lanthanum copper tin selenide La3CuSnSe7 (P63, hexagonal), ε_biax = +1.2% in the (0001) plane by MACE-MPA-0 (machine-learned potential) → strain energy 1.421 meV atom⁻¹, average in-plane stress (tensile positive) 0.749 GPa
Cu3PS4 (Pmn21, orthorhombic), ε_biax = -1% in the (010) plane by DFT-LDA → strain energy 1.703 meV atom⁻¹, average in-plane stress (tensile positive) -1.670 GPa
magnesium gallium hafnium oxide MgGa2HfO6 (R3, rhombohedral), +1.2% strain applied along the [11-20] axis by MACE-MPA-0 (machine-learned potential) → strain energy 0.981 meV atom⁻¹, σ (uniaxial, tension positive) 2.428 GPa
Al4PAs2Sb (R3m), +1% uniaxial strain along [0001] by GGA-PBEsol → strain energy 0.863 meV atom⁻¹, σ (uniaxial, tension positive) 1.198 GPa